* C2H6N4Se2 in P21/c, No. 14: rVV10 direction-averaged hole mass mh (harmonic mean) 1.284 mₑ
* tantalum ruthenium oxide (TaRu3O8) in R-3, No. 148: MS0 calculated band gap Eg 0.00 eV